Compound; Symmetry; Theory; CIELAB lightness L*; CIE 1976 a* coordinate; Colour coordinate b*; Colour coordinate C* (CIELAB)
yttrium indium tin nitride Y4InSnN; #63; r²SCAN; 71; 5; 5; 8
Pd2Cu2AgAu2; C2/m; r²SCAN; 81; 2; 5; 6
barium rhodium boride Ba2Rh5B4; #69; r²SCAN; 72; 2; 5; 5
intermetallic Au2AgIn; #59; r²SCAN; 87; 1; 0.00; 1
copper magnesium iron oxide Cu3MgFe2O8; #166; r²SCAN+U; 60; -9; 6; 11
calcium platinum silicide Ca2PtSi2; #12; r²SCAN; 69; 3; -3; 4
intermetallic Hf2Zn3In; #69; r²SCAN; 74; 1; 5; 6
intermetallic Mg2PtAg; #123; r²SCAN; 86; 7; 1; 7
intermetallic CrAgAu6; #123; r²SCAN; 84; 6; 11; 12
tin phosphide SnP3; #166; r²SCAN; 70; 1; -5; 5
europium osmium iridium silicide EuOsIrSi2; #119; r²SCAN; 70; 0.00; 2; 2
intermetallic BaCaZn2In2; #164; r²SCAN; 80; 0.00; 8; 8